Ti$_3$HfC$_2$N$_2$ [No. 166] by PBEsol → bulk modulus 273 GPa
Sn$_2$HfS$_4$Se$_2$ [No. 164] by B3PW91 → computed smallest direct gap 2.416 eV
SrMnPtAs2 [F222] by MS-B86bl (remark: doubtful: it includes the strain energy of another functional's geometry) → energy of formation -0.7 eV/atom
SnPt$_2$Y [No. 194], -1.5% [1$\bar{1}$00] uniaxial strain by LDA → density of states within about 0.2 eV of the Fermi level 0.441 states/eV per atom
Co2PtPd [Pmmm] by LDA (remark: without LO-TO splitting) → top optical phonon 242 cm-1
Al$_3$BNP$_3$ [No. 8], (010) in-plane biaxial strain of +2% by PBEsol → reflectance at 589 nm 32.81 %, refractive index at 589 nm 3.652, extinction coefficient at 589 nm 0.317, refractive index at 193 nm 1.671, extinction coefficient at 193 nm 2.684
SnPb$_3$SeTe$_2$S [No. 25], (001) in-plane biaxial strain of +1.6% by HSE06 → longest distance from Se to its first shell of neighbours 3.208 Å, strain normal to the (001) plane -1.282 %
Li2PtH6 [Fm-3m], +2% uniaxial strain along [110] by LDA → energy relative to the unstrained cell 0.542 meV/atom, uniaxial stress, positive in tension 1.312 GPa
Co2Ni2In2BiSb [Pm] by r²SCAN → volume 17 Å³/atom
davemaoite (monocalcium silicate) [No. 221], (001) in-plane biaxial strain of -1.5% by AM05 → energy relative to the unstrained cell 5.450 meV/atom, mean in-plane stress, positive in tension -6.422 GPa
Si$_7$C$_6$Ge [No. 160], at 3 gigapascals by r2SCAN+rVV10 → change in volume -5.118 %
Au$_2$I$_4$BrCl [No. 6] by PBEsol (remark: doubtful) → mean electron mass 1.65 m_e
LiBSe$_2$ [No. 122], -0.5% [001] uniaxial strain by PBEsol → mean electron mass 0.40 m_e
SrP$_6$ [No. 70], at 4 gigapascals by PBEsol → lattice constant a 5.081 Å, lattice constant b 10.73 Å, lattice constant c 18.75 Å, density 3.553 g/cm³, mean distance to the nearest neighbour 2.357 Å, shortest distance from Sr to its first shell of neighbours 2.933 Å
Ba2RuCdN [P4/mmm] by PBEsol → elastic constant C33 271.3 GPa, elastic constant C44 23.63 GPa, Poisson's ratio (Hill average) 0.297, longitudinal speed of sound in a polycrystal 3.862 km/s, transverse speed of sound in a polycrystal 2.074 km/s, elastic Debye temperature 236.0 K
Ti2SiCrC4 [P3m1], on the lattice of Ti2SiMoC4 by r²SCAN → density of states within about 0.4 eV of the Fermi level 0.174 states/eV per atom, spin polarisation near the Fermi level 72.72 %, largest spin moment on one atom 2.305 μB
Zn$_2$Fe [No. 62] by LDA → net moment 0.7 μB/atom
NiFe$_3$Mn$_4$ [No. 139] by MACE-MPA-0 (machine-learned potential) → volume 12 Å³/atom
AlAgClBr$_3$ [No. 1] by SCAN+rVV10 (remark: doubtful) → hole mass (harmonic mean over directions) 2.229 m_e
FeLuNO [No. 123], +−+− spin arrangement by LDA → density of states within about 0.4 eV of the Fermi level 0.726 states/eV per atom, largest spin moment on one atom 3.222 μB, energy relative to the parallel start 90.56 meV per Fe atom
La$_2$SiBr$_2$ [No. 166] by HSE06+D3 → mean electron mass 0.38 m_e
ZrCa$_2$O$_4$ [No. 139] by PBEsol → volume 14 Å³/atom
AlSnIr$_2$Fe$_2$Ti$_2$ [No. 115], -2% [110] uniaxial strain by r²SCAN → density of states within about 0.2 eV of the Fermi level 0.262 states/eV per atom, spin polarisation near the Fermi level 79.02 %, largest spin moment on one atom 0.946 μB, energy relative to the unstrained cell 2.699 meV/atom, uniaxial stress, positive in tension -4.011 GPa
In3GaP4 [R-3m], at 3 GPa by r²SCAN (remark: doubtful) → density of states within about 0.2 eV of the Fermi level 0.445 states/eV per atom
MnLa$_3$Sb$_5$ [No. 193], in the unit cell of La$_3$TiSb$_5$ by EV93 → net moment 0.4 μB/atom
Ti$_2$CaO$_5$ [No. 2], in the unit cell of CaGe$_2$O$_5$ by r²SCAN → median energy of the optical transitions 7.306 eV
TlCdLi$_2$ [No. 216] by PET-OMAD-S (machine-learned potential) → volume 19 Å³/atom
SnPtCd$_2$ [No. 36], -0.5% [001] uniaxial strain by PET-OMat-S (machine-learned potential) → volume 22 Å³/atom
Cs3RbK2As2 [P3m1] by r²SCAN → hole mass (harmonic mean over directions) 1.589 m_e
PbGe$_5$Se$_8$ [No. 12], in the unit cell of Sn$_5$PbSe$_8$ by r2SCAN+rVV10 → density of states within about 0.4 eV of the Fermi level 0.438 states/eV per atom
Al$_2$Ag$_8$P [No. 12] by r²SCAN → density of states within about 0.4 eV of the Fermi level 0.297 states/eV per atom
Hf6CoSe2 [P-62m], +2.4% uniaxial strain along [1-100] by HSE06 → volume 19 Å³/atom